V₃RhGaTe₈ (R3m) was studied in r2SCAN, where its DOS within ~0.4 eV of EF equals 0.406 states/eV per atom, its spin polarisation in the vicinity of the Fermi level equals 55.42 % and its maximum spin magnetic moment on a single atom equals 1.708 μB.
Within r2SCAN, IrRh₃Ni₁₂ (Imm2) is found to have a DOS within ~0.4 eV of EF of 1.099 states/eV per atom, a spin polarisation in the vicinity of the Fermi level of -72.64 % and a maximum spin magnetic moment on a single atom of 1.016 μB.
Within r2SCAN+SOC, Zr₄HfAlN₆ (C2/m) (-0.5% biaxial strain in the (001) plane) is found to have a DOS within ~0.4 eV of EF of 0.255 states/eV per atom.
CoSnF6 (I4/m) (spins ferromagnetic) was studied in PBEsol (remark: doubtful: the run may have ended in a false, metastable or unconverged electronic or spin state), where its DOS within ~0.4 eV of EF equals 0.523 states/eV per atom and its spin polarisation in the vicinity of the Fermi level equals -99.99 %.
Within WC, In₄Ga₂N₃As₃ (P3m1) is found to have a DOS within ~0.4 eV of EF of 0.142 states/eV per atom.
YSe₅ (Cmcm) was studied in HSE06+D3(BJ), where its DOS within ~0.4 eV of EF equals 0.340 states/eV per atom.
Fe₃Pt₂PdNi₆ (Pmm2) was studied in PBEsol, where its DOS within ~0.4 eV of EF equals 0.942 states/eV per atom, its spin polarisation in the vicinity of the Fermi level equals -57.30 % and its maximum spin magnetic moment on a single atom equals 3.077 μB.
Co₂PtSnGe (Amm2) (at 6 GPa) was studied in PBEsol, where its DOS within ~0.4 eV of EF equals 0.896 states/eV per atom and its maximum spin magnetic moment on a single atom equals 1.173 μB.